First-principles data

Q: What does PBEsol on HSE06 geometries give for Be on Al's site next to C on N's site in wurtzite AlN [P63mc] (charge +1, spin 1/2, about Cs symmetry, nucleus: Al with 4 N at 1.87 to 2.02 Å, 3.0 Å from the atom with the most spin, mean of 2 alike) (remark: this charge is never the stable one)?
A: The ²⁷Al quadrupolar coupling constant is 9.30 MHz and the integrated spin magnetization in the atom's Voronoi volume is 0.019 electrons.